According to optB86b-vdW on r2SCAN geometries, Os_Nb in cubic CNb (Fm-3m) (rich limits set by the pure elements or spontaneous vacancies, ignoring other compounds) (remark: not checked against measurements) has a solution energy (Nb-rich, Os from bulk Os) of 2.57 eV and a solution energy (C-rich, Os from bulk Os) of 2.45 eV. According to r²SCAN, an O atom (neighbours Zn at 1.94 Å (which has 4 O), Zn at 1.99 Å (4 O), Zn at 2.10 Å (5 O), In at 2.15 Å (6 O); 3.1 Å from the defect) at an O vacancy (charge +2; the missing O was bonded to 4 Zn; nearest metals Zn at 2.2 Å, Zn at 2.2 Å, Zn at 2.3 Å, Zn at 2.6 Å and In at 2.9 Å) in amorphous In-Zn-O with In:Zn = 1:5 (remark: such values missed their lab check; a learned potential made the glass) has a quadrupole coupling C_Q of ¹⁷O of 2.26 MHz and a field-gradient asymmetry η of 0.61. According to TASK, a vacant O site with NH introduced, near the interface of amorphous HfO₂ on amorphous In₂O₃ (2.0 Å into the amorphous HfO2 from interface 1) (remark: one site in one model; the passivant doesn't stay bonded at the defect; the defect moves or rebonds away from this site; a nearby site is lower; a lower state of another sort isn't counted; includes a wider rearrangement of the stack; the same calculation in HSE06 missed its lab check) has a transition level above valence band of amorphous In2O3 (+6/+4) of 0.14 eV. At the r2SCAN + T-matrix and Boltzmann transport level, Cr_In in c-In₂O₃ (C2-symmetric In site, neutral, 3 unpaired electrons, 1e20 defects/cm³) (remark: this method missed its lab check; leaves out scattering by the defect's spin or reorientation) shows a mean phonon-defect scattering rate from the force-constant change alone (0.5 THz) of 0.0036 ns⁻¹, a mean phonon-defect scattering rate from the force-constant change alone (1 THz) of 0.063 ns⁻¹, a mean phonon-defect scattering rate from the force-constant change alone (1.5 THz) of 0.36 ns⁻¹, a mean phonon-defect scattering rate from the force-constant change alone (2 THz) of 1.4 ns⁻¹, a mean phonon-defect scattering rate from the force-constant change alone (3 THz) of 9.5 ns⁻¹ and a mean phonon-defect scattering rate from the force-constant change alone (4 THz) of 17 ns⁻¹. According to r²SCAN, La on W's site in W2C (P-31m) (remark: not checked against measurements) has a solution energy (against bulk La and bulk W) of 3.19 eV. At the RPBE on r2SCAN geometries level, lithium diffusing by the vacancy mechanism in cubic CZr (Fm-3m) (on Zr's site, paired with a vacancy of Zr) (remark: the same calculation in r2SCAN missed its lab check) shows an activation energy of diffusion at a fixed vacancy concentration of 1.74 eV. According to r2SCAN+rVV10 with HSE06 band edges, Pd_Mg in tetragonal ordered Mg₀.₅Zn₀.₅Se (P-4m2) (an ordered alloy) (remark: such peaks were too low in GaN) has an emission peak if radiative (hole capture at charge -1) of 1.47 eV. At the GGA-PBEsol level, the band of the O-H stretch of hydrogen-bonded OH bonded to Ru and Si (one mode per cell) at the reacting site after the step O-Ru(C5H5)(CO)2* + H2O → O-Ru(OH)(CO)2* + CpH (earlier: RuCpEt(CO)2 binds at O-H and loses Et as C2H6) on hydroxylated (101) face of α-cristobalite SiO₂ with 4.9 OH nm⁻² present as single silanols (1.6 nm² cell) (remark: the product may have lower forms) shows a mean length of the stretching bonds of 0.994 Å. At the RPBE//r2SCAN+rVV10 level, the (11-20) face of 4H-SiC, initially bare, after uptake of 14.9 S per square nanometre (1.07 nm² cell) (remark: a rebuilt layer, which a real surface needn't reach; r2SCAN+rVV10 missed its lab check on level shifts) shows a shift of the vacuum level from the unmodified surface (against the potential deep in the slab) of 0.39 eV. At the harmonic transition-state theory on optB88-vdW//rev-vdW-DF2 level, the reaction Ni(PF3)4* → Ni(PF3)3* + PF3* on Al-terminated Ni2Al3(10-11) (remark: the same calculation in rev-vdW-DF2 missed its lab check on barriers; an adsorbate has partly split; only an estimate, as no saddle converged) shows a log10 of the backward rate constant in s⁻¹ (300 °C, per site at unit coverages) of -13.7. According to r2SCAN+rVV10, the reaction AlMe2(OiPr) → AlMe(OiPr)* + Me* (dissociative adsorption) on clean tantalum (110) surface (1.23 nm² cell) (remark: not checked against measurements) has an adsorption energy before reaction (negative if bound) of -2.99 eV, a reaction energy (from the separated reactants to the product) of -3.69 eV and a reaction energy (from the separated reactants to the product, at the best site found) of -3.84 eV. At the HSE06 level, interstitial Ge in CaF2 (Fm-3m) (in the lowest form on its migration path) (remark: not checked against measurements) shows a lowest principal value of the elastic dipole (positive if it expands the crystal) (charge 0) of 18.5 eV, a middle principal value of the elastic dipole (positive if it expands the crystal) (charge 0) of 18.5 eV and a highest principal value of the elastic dipole (positive if it expands the crystal) (charge 0) of 19.1 eV. At the RPBE//rev-vdW-DF2 level, the reaction SiHCl3* → SiCl3* + H* on Si-terminated CoSi2(111) precovered with 2.7 Me-amd per nm² (1.49 nm² cell, Me-amd: N,N'-dimethylacetamidinate) (remark: the layer has a lower arrangement that the search missed; the barrier may be too low, as DFT didn't follow the whole path; the reactant is unbound in this method, so this means little) shows an activation barrier from the adsorbed reactant of 1.00 eV. According to HSE06 on r2SCAN geometries, a Zn atom (bonded to 4 O; 3.73 Å from the defect) at an O vacancy (charge 0; the missing O was bonded to 1 Ga and 2 Zn; nearest metals Zn at 1.3 Å, Ga at 1.6 Å, Ga at 2.8 Å, Zn at 2.9 Å and Zn at 3.4 Å) in non-crystalline In–Ga–Zn oxide with [In]:[Ga]:[Zn] = 1:3:6 (remark: such values missed their lab check; a learned potential made the glass) has a quadrupole coupling C_Q of ⁶⁷Zn of 32.5 MHz. At the LAK on r2SCAN geometries level, a Ga atom (bonded to 5 O; 3.53 Å from the defect) at interstitial H (charge -1; as H on metal; nearest metals Ga at 1.9 Å, In at 1.9 Å, Ga at 3.0 Å, Ga at 3.2 Å and Ga at 3.5 Å) in amorphous In-Ga-O with In:Ga = 1:5 (remark: such values missed their lab check; a learned potential made the glass; usually not the lowest form at this charge; the sign means little, as η is near 1) shows a quadrupole coupling C_Q of ⁷¹Ga of -13.6 MHz. At the DD-RSH-CAM level, Br_Sb in InSb (remark: this method missed its lab check) shows a highest stable charge of 2 e and a lowest stable charge of 0.00 e. According to r2SCAN+rVV10, a gain peak (mostly the C-H stretch of CH3 bonded to Al and Ru) in the infrared difference spectrum (after less before, reacting groups only, field normal to the surface, 20 cm-1 line width) of the step AlMe3 → AlMe2* + Me* on Ru(0001) with 0.25 ML of O in hcp hollows, (2×2) (1.0 nm² cell) (remark: not checked against measurements; the product may have lower forms) has an infrared intensity gained (per cell, as that of one line of the same height) of 1.1 km/mol. At the r²SCAN level, the La_Zr-Hᵢ complex in ordered Hf₀.₅Zr₀.₅O₂ (Pc) (polar orthorhombic phase, Hf and Zr in alternate (001) planes, charge -2, atom: Zr with 7 O at 2.10 to 2.34 Å and 1 H at 2.12 Å, 2.1 Å from the defect) shows a Bader charge of Zr (ground state) of 2.61 e and a change in the Bader charge of Zr (from the perfect crystal) of -0.06 e. At the HSE06 level, the F_O-Hf_La complex in hexagonal La₂O₃ (P-3m1) (in its lowest form at each charge) (remark: the supercell may bias an open shell's anisotropy; unreliable, as a carrier is only weakly bound; it may have changed its form; not checked against measurements) shows a transition level above the valence band top at -2% biaxial strain in the (001) plane (+1/-1) of 4.827 eV. According to r2SCAN+rVV10, a lone Pt atom adsorbed on W(110) with both in-plane lattice constants expanded by 1.5% (remark: not checked against measurements) has a hopping diffusion barrier in the easiest direction of 0.618 eV. According to HSE06, interstitial O near the interface of amorphous Al2O3 on amorphous In3GaZn2O8 (5.0 Å into the amorphous Al2O3 from interface 2, bonded to 2 Al + 1 O at charge 0, bonded to 3 Al at charge -2) (remark: one site in one model; its depth differs with its charge) has a net spin moment (charge state -1) of 1 μB, a length of the O atom's shortest bond, to Al (charge state -1) of 1.859 Å, an intrinsic atomic orbital (IAO) charge of the O atom (charge state -1) of -0.73 e and a largest Hirshfeld spin of one atom, on O (charge state -1) of 0.49 μB. At the DD-PBE0 on HSE06 geometries level, C on O's site next to Si on Al's site in α-Al2O3 (R-3c) (charge +1, spin 1, about C1 symmetry, nucleus: Al with 5 O at 1.81 to 1.99 Å and 1 C at 2.18 Å, 2.18 Å from the atom with the most spin) shows a quadrupole coupling eQVzz/h of ²⁷Al of 4.46 MHz and a net spin on the atom (in its Voronoi cell) of 0.072 electrons. At the HSE06-D3(BJ)//r2SCAN+rVV10 level, the etch step (*Ge)SiCl3 + Cl(g) → *Ge• + SiCl4(g) (Cl• breaking the last Si-Ge back bond, from the Si side; once the site has reacted with 2 Cl2) on Cl-terminated Si₀.₅Ge₀.₅(100)-(2×1) surface with one Cl per dimer atom (at a site where one Si atom starts bonded to Cl at 2.07, Cl at 2.07, Cl at 2.09, Cl at 2.68, Ge at 2.55 Å, 1.22 nm² cell) (remark: not checked against measurements; includes the strain of a crowded layer; one random arrangement of the alloy; other bonds change too; without the halogen atom's spin-orbit coupling) shows a reaction energy (from the separated reactants to the separated products) of -4.13 eV and a reaction energy (from the separated reactants to the adsorbed products, before desorption) of -4.53 eV. According to r²SCAN, an O atom (bonded to 2 In and 1 Ga; to 1 In and 1 Ga without the defect; 3.63 Å from the defect) at an O vacancy (charge 0; the missing O was bonded to 4 In; nearest metals In at 1.8 Å, In at 1.9 Å, In at 2.3 Å, In at 2.8 Å and Zn at 3.8 Å) in non-crystalline In–Ga–Zn oxide with [In]:[Ga]:[Zn] = 3:1:1 (remark: such values missed their lab check; a learned potential made the glass; the structure isn't a minimum in HSE06; includes a lasting rearrangement of the glass) has a quadrupole coupling C_Q of ¹⁷O of 5.04 MHz and a field-gradient asymmetry η of 0.23. According to HSE06 on r2SCAN geometries, Ge-substituted ZnO (P63mc, Zn-site dopant fraction 2.08%, dopant density 8.8×10²⁰ cm⁻³) (periodic array of neutral dopants, at the undoped r2SCAN lattice, site symmetry 3m, no spin-orbit coupling) (remark: this method missed its lab check) has a calculated change in the band gap (undoped host with as many electrons in jellium) of -0.192 eV, a rise of the absorption edge (undoped host with as many electrons in jellium) of 1.503 eV, an optical effective mass (undoped host with as many electrons in jellium) of 0.479 m_e and a unscreened plasma energy (undoped host with as many electrons in jellium) of 2.25 eV. According to HSE06-D3(BJ) on r2SCAN+rVV10 geometries, a bilayer of SnSSe (Se-Sn-S from the bottom) on GaSe midway between AbbA BaC and AbbA CbA stacking (sites lettered from the bottom, anions in capitals, strained to a common lattice) (remark: not checked against measurements) has an electrostatic potential step (vacuum above minus below) of -344.3 mV. At the HSE06 ΔSCF on r2SCAN geometries level, an In atom (neighbours O at 2.08, 2.16, 2.20 and 2.29 Å; H at 1.73 Å; nearest metal In at 3.26 Å; 1.73 Å from the defect) at two interstitial H from a split H2 (charge 0; as one H on metal and a hydroxyl; the metals nearest to either H are In at 1.7 Å, Ga at 2.5 Å, In at 2.7 Å, In at 2.8 Å and In at 3.0 Å) in amorphous In-Ga oxide (In:Ga = 2:1) (remark: not checked against measurements; a learned potential made the glass) shows a core-level In 3d binding-energy shift (relative to its element's mean in the defect-free film) of -0.10 eV. At the r2SCAN+rVV10//rev-vdW-DF2 level, splitting of CHCHCCO* into co-products CHCHC* and CO* on the (100) face of rhodium (remark: not checked against measurements) shows a reaction energy (each species adsorbed separately) of -0.66 eV. At the r²SCAN level, the F_O-Hᵢ complex in tetragonal OSn (charge +2, atom: O with 1 H at 0.99 Å, 3 Sn at 2.26 to 2.39 Å and 1 F at 2.51 Å, 1.0 Å from the defect) shows a Bader charge of O (ground state) of -1.31 e and a change in the Bader charge of O (from the perfect crystal) of 0.01 e. At the r2SCAN molecular dynamics level, one impact of a neutral 25 eV Xe atom on Mo(110) with 0.5 ML O in threefold hollows, (2×1) (incident along the normal, aimed at a point 0.1 Å from the highest Mo atom, on a line that passes 1.77 Å from O 1.1 Å above the top and 1.78 Å from O 1.1 Å above the top, slab at 0 K) (remark: one trajectory, not a mean) shows a greatest depth of the Xe (below the host's highest atom, negative above it) of -1.49 Å, a closest approach of the projectile to any Mo atom of 1.93 Å, a closest approach of the projectile to any O atom of 2.31 Å, a greatest recoil energy of any of the slab's Mo atoms of 12.78 eV and a greatest recoil energy of any of the slab's O atoms of 1.00 eV. At the r²SCAN level, the Ti_Si-v_N complex in β-N₄Si₃ (P6₃/m) (on the N site with 3 Si neighbours at a mean 1.73 Å, net spin 0 μB at charge +3 and 1 μB at charge +2, in a metastable form at charge +3) (remark: one charge is never the lowest (negative U); one charge would lose its carrier to a band; such barriers missed their lab check, and real ones can be far lower) shows a classical capture barrier from the configuration-coordinate curves (hole capture at charge +2) of 0.52 eV. At the r2SCAN+rVV10 on rev-vdW-DF2 geometries level, an ordered monolayer of the phosphonic acid C11H23O3P (R-PO(OH)2 → RPO3H* + H*, R = undec-10-enyl, H* on a surface anion) on bare rutile TiO2(110) (remark: this kind of calculation missed its lab check; sensitive to the slab's thickness; at one density or more, not every molecule is bonded to the surface; at one density or more, protons moved, so the layer isn't quite the equation's product) shows a packing density with the lowest energy per molecule (out of 2.61, 3.49 and 5.23) of 2.61 molecules/nm².